First-principles data

r2SCAN+rVV10 run on CoCp2 adsorbed on Si(100)-(2×1), with one Cl on each dimer atom, molecular adsorbate, areal density 0.85 nm⁻² (remark: the gap nearly closes, so it's sensitive to the cell and method) finished: total Bader charge summed over the adsorbate atoms, net of nuclear charge = 0.47 e, adsorption-induced vacuum level shift = -1.93 eV, modulus of the adsorbate's Hirshfeld-projected spin magnetic moment = 0.49 Bohr magnetons
scalar-relativistic MP2 run on neutral Ar atom interacting with a neutral Ru atom in vacuum, b = 0 trajectory on the lowest electronic state found, as a function of relative translational energy (remark: not checked against measurements) finished: r_min(E = 3000 eV) = 0.3854 Å
r2SCAN+rVV10 run on a-Si₃N₄ slab carrying 4.3 F and 4.3 NH per nm² of surface, etch step (*N)3SiF + HF(g) + NH3(g) → (*N)2SiF2 + *NH + NH3(g) (HF breaking the Si-N back bond, with NH3 as the proton's relay), at the Si atom initially bonded to one F (1.58 Å) and three N (1.73, 1.77, 1.80 Å), 1.80 Å bond cleaved, 1.16 nm² surface cell (remark: one patch of a glass that a learned potential made; one site of one small amorphous model; the surface is metastable, as it has a lower form) finished: highest occupied level of the slab relative to the vacuum level before reaction = -6.24 eV, pre-reaction lowest unoccupied energy level of the slab with respect to vacuum = -2.20 eV
rev-vdW-DF2//r2SCAN+rVV10 run on W (110), bare, reaction [C2H3O2]* + Hf(NO3)4 → NO3* + [C2H3O2]Hf(NO3)3* at a full inhibitor layer of acetic acid (bound by AcOH → C2H3O2* + ½ H2; 7.4 per nm²), simulation cell cross-section 1.48 nm² (remark: not checked against measurements; from a constrained structure, not a true saddle; its electronic state is in doubt; the adsorbed precursor is ionized, so this holds only at about one per cell) finished: ETS − EIS, with the adsorbed state as initial state (IS) = 4.69 eV
transition-state theory on r2SCAN+rVV10 run on phosphosilicate glass with one P to eight Si (modelled as Si32P4O74), one triplet O2 molecule (remark: not checked against measurements; the glass is a bond-switching model; the search can miss sites where the gas takes an electron or reacts; uncertain by an order of magnitude or more; a real film may be far more permeable) finished: log10 of the permeability coefficient in mol/(m·s·Pa) at infinite dilution and 25 °C, median over 5 simulation cells = -25.4, log10 of the permeability coefficient in mol/(m·s·Pa) at infinite dilution and 200 °C, median over 5 simulation cells = -21.7, log10 of the permeability coefficient in mol/(m·s·Pa) at infinite dilution and 400 °C, median over 5 simulation cells = -19.8, log10 of the permeability coefficient in mol/(m·s·Pa) at infinite dilution and 900 °C, median over 5 simulation cells = -17.7
LAK ΔSCF on r2SCAN geometries run on a-HfO₂ between two TiN(001) contacts (5.2 extra O/nm²), Ti atom (bonded to 5 N at 2.00 to 2.13 Å and 1 F at 2.17 Å; bonded to the added F; 4.1 Å into the electrode from the electrode's outer plane) at interstitial F (2.3 Å into the electrode from the electrode's outer plane) in a stack (remark: atoms' shifts narrowly missed their lab check; one small model of the interface; the stack has a lower, rebuilt form; includes a wider rearrangement of the stack; atoms move off their sites; a lower structure may be missing) finished: EB(Ti 2p3/2) relative to EF, calibrated to one measured peak = 454.83 eV, Ti 2p core-level shift relative to the mean binding energy inside the defect-free electrode = -0.10 eV
HSE06 on r2SCAN geometries run on glassy InGaZnO₄, In atom (bonded to 6 O at 2.10 to 2.27 Å), no defects, quench #6 (remark: such values missed their lab check, which had only other elements; a learned potential made the glass) finished: C_Q(¹¹⁵In) = -166 MHz
optB88-vdW//rev-vdW-DF2 run on Ta(HBr)(NH)Br₄ adsorbate on an ε-TaN(10-11) slab with N termination (remark: the same calculation in rev-vdW-DF2 missed its lab check; some starts fell apart, so it may be short-lived) finished: ΔEf [Ta(s), HBr(g), NH₃(g), H₂(g) reference] = -7.07 eV
PBEsol ΔSCF on r2SCAN geometries run on bixbyite In₂O₃, Si_In-V_O pair, charge +3, on the In site with 6 O at 2.13 to 2.23 Å, atom: Si with 4 O at 1.66 to 1.69 Å, part of the defect (remark: such values missed their lab check; the frozen core may make Si's shifts 10 to 20% too large) finished: Si 2p core-level binding energy shift relative to substitutional Si on the In site in charge state +1 = 0.12 eV
RPBE run on lone Si ad-atom on Ti(0001) (remark: the same calculation in r2SCAN+rVV10 missed its lab check on barriers) finished: hopping barrier along the easiest diffusion direction = 0.107 eV
rev-vdW-DF2 run on TiCpCl2 adsorbed on Si-terminated TiSi(210) (axes b < c < a) finished: q_Bader(ads) = -0.31 e, work function change upon adsorption at one adsorbate per 0.97 nm² = -0.50 eV, top harmonic vibrational frequency of the adsorbed species = 3159 cm^-1
PBEsol run on Si at the Σ11 (113)[1-10] symmetric tilt grain boundary of fcc Cu, areal solute density 1/0.85 nm⁻² (remark: only its sign in r2SCAN was checked against measurements) finished: Rice-Wang change in cleavage work per impurity atom (negative when embrittling), impurity at its minimum-energy site on either cleaved surface = -0.32 eV
HSE06 on r2SCAN geometries run on Si₃Ge:B (P-4m2, 12.5% of Ge sites, [B] = 1.5×10²¹ cm⁻³), long-range-ordered alloy, regularly spaced neutral dopants, constrained to the pristine r2SCAN cell, no SO coupling (remark: this method missed its lab check) finished: m*_opt (holes) = 0.376 m0, unscreened plasma energy ħω_p = 2.35 eV
HSE06 band edges on the r2SCAN+rVV10 line-up run on shorted KNbO₃-based FeCAP (P4mm phase, (001) orientation) with Pd(001) electrodes, tFE = 16 cation layers, NbO₂ bottom termination, KO top termination, fcc Pd strained to the FE lattice, sharp interfaces, single domain, P↑ (spontaneously flipped from P↓) (remark: this method missed its lab check; carriers spilled into the film in r2SCAN+rVV10, so barriers and fields reflect a pinned band edge, not the interface) finished: φBn at the interface where P points from the electrode into the film = 0.22 eV, Φn (P pointing toward the interface) = 0.71 eV, p-type SBH (polarization away from the interface) = 2.70 eV, depth of the valence-band maximum below the electrode Fermi level (P toward the interface) = 2.20 eV
optB88-vdW//r2SCAN+rVV10 run on amorphous Ta2O5 with 4.7 OH per nm², full inhibitor layer of (dimethylamino)trimethylsilane (bound by SiMe3(NMe2) + H* → SiC3H9* + C2H7N), 1.27 nm² cell, 3.9 molecules per nm² (remark: r2SCAN+rVV10 missed its lab check on layers' densities and losses; one patch of a glass that a learned potential made; the slab has a lower form) finished: average energy change of the reaction per molecule = -1.10 eV, energy change on re-adsorption of the most loosely bound inhibitor molecule = -0.85 eV
r2SCAN+rVV10+SOC run on titanium adatom on free-standing single-layer 1T-ZrS₂ (remark: such values missed their lab check) finished: (2+/+) charge transition level above the VBM = 0.61 eV, (2+/+) charge transition level below the CBM = 0.88 eV, ε(+2/+1) vs. vacuum = -6.15 eV, (+/0) charge transition level above the VBM = 1.19 eV, (+/0) charge transition level below the CBM = 0.30 eV, ε(+1/0) vs. vacuum = -5.56 eV